{"compound": "CsBiSeTe", "space_group": "R3m", "method": "PET-MAD-S 1.6 (machine-learned potential)", "Hill shear modulus [GPa]": 14.96, "polycrystalline Young's modulus (Hill) [GPa]": 38.15, "C11 [GPa]": 47.64, "C12 [GPa]": 14.85, "C13 [GPa]": 20.29, "C33 [GPa]": 48.77}
{"compound": "Cs2SrCaCl6", "space_group": "Fm-3m", "method": "DFT (PBEsol)", "Hill shear modulus [GPa]": 12.05, "polycrystalline Young's modulus (Hill) [GPa]": 31.15, "C11 [GPa]": 58.42, "C12 [GPa]": 8.36, "C44 [GPa]": 7.03}
{"compound": "Pt4P3N5", "space_group": "R3", "method": "MACE-MPA-0 (machine-learned potential)", "Hill shear modulus [GPa]": 39.97, "polycrystalline Young's modulus (Hill) [GPa]": 107.6, "ω_max(Γ) of the simulation cell [1/cm]": 1356, "mixing enthalpy with respect to Pa-3 PtN2 and Pa-3 PtP2 [meV atom⁻¹]": 102.2, "Poisson's ratio ν_H in the Hill approximation": 0.346, "longitudinal wave velocity of the polycrystalline aggregate [km/s]": 4.041}
{"compound": "Al2B3N5", "space_group": "Imm2", "method": "PET-OMAD-S (machine-learned potential)", "Hill shear modulus [GPa]": 190.4, "polycrystalline Young's modulus (Hill) [GPa]": 465.4, "Poisson's ratio ν_H in the Hill approximation": 0.222, "calculated Vickers hardness (empirical relation) [GPa]": 28.75, "longitudinal wave velocity of the polycrystalline aggregate [km/s]": 12.45, "polycrystalline transverse sound velocity [km/s]": 7.445}
{"compound": "Nb8Sn", "space_group": "Fmmm", "method": "SevenNet-l3i5 (machine-learned potential)", "Hill shear modulus [GPa]": 15.10, "polycrystalline Young's modulus (Hill) [GPa]": 43.97, "Poisson's ratio ν_H in the Hill approximation": 0.456, "longitudinal wave velocity of the polycrystalline aggregate [km/s]": 4.665, "polycrystalline transverse sound velocity [km/s]": 1.332, "Θ_D (elastic) [K]": 170.4}
{"compound": "Ba4SrAu2S8", "space_group": "I4/mmm", "method": "MACE-MPA-0 (machine-learned potential)", "Hill shear modulus [GPa]": 16.25, "polycrystalline Young's modulus (Hill) [GPa]": 42.93, "C11 [GPa]": 57.04, "C12 [GPa]": 41.12, "C13 [GPa]": 21.48, "C33 [GPa]": 78.29}
{"compound": "Ru6Zn4SiGe", "space_group": "C2/m", "method": "SevenNet-l3i5 (machine-learned potential)", "Hill shear modulus [GPa]": 50.41, "polycrystalline Young's modulus (Hill) [GPa]": 139.1, "ω_max(Γ) of the simulation cell [1/cm]": 282.5, "mixing enthalpy with respect to Cmmm Ru3Zn2Si and Cmmm Ru3Zn2Ge [meV atom⁻¹]": 0.929, "Poisson's ratio ν_H in the Hill approximation": 0.380, "longitudinal wave velocity of the polycrystalline aggregate [km/s]": 5.191}
{"compound": "Cs2K2BeBi2", "space_group": "R3m", "method": "PET-OMat-S (machine-learned potential)", "Hill shear modulus [GPa]": 5.54, "polycrystalline Young's modulus (Hill) [GPa]": 13.69, "ω_max(Γ) of the simulation cell [1/cm]": 622.8, "mixing enthalpy with respect to R-3m Cs4BeBi2 and R-3m K4BeBi2 [meV atom⁻¹]": 14.5, "Poisson's ratio ν_H in the Hill approximation": 0.235, "longitudinal wave velocity of the polycrystalline aggregate [km/s]": 2.083}